Calculated properties

With r²SCAN, we obtain for B4 magnesium selenide a harmonic mean of the directional hole effective masses of 0.556 m0.
Calculations on trigonal ordered AlAs0.5P0.5 (P3m1) ((1+1) SL) with PBEsol yield a harmonic mean of the directional hole effective masses of 0.328 m0.